Computed values

Compound & Theory & Remark & Harmonic free energy of adsorption at 10 Pa (200 °C) [eV] & Harmonic free energy of adsorption at 10 Pa (300 °C) [eV] & Harmonic free energy of adsorption at 10 Pa (400 °C) [eV] \\
\hline
Al(EtCp)Cl2 adsorbed on Al-terminated RuAl(100) & optB88-vdW//rev-vdW-DF2 & the same calculation in rev-vdW-DF2 missed its lab check on binding energies & -1.20 & -0.89 & -0.59 \\
HF adsorbed on Ru(0001) & rev-vdW-DF2 & this method missed its lab check on binding energies & 0.72 & 0.90 & 1.09 \\
cyclo[C(CH2CH3)(SiH3)CHCHCHCH] adsorbed on Si-terminated NiSi2(111) & rev-vdW-DF2 & this method missed its lab check on binding energies & 0.57 & 0.86 & 1.15 \\
C6H6 adsorbed on Mo(321) & RPBE//rev-vdW-DF2 & the same calculation in rev-vdW-DF2 missed its lab check on binding energies & 0.22 & 0.48 & 0.74 \\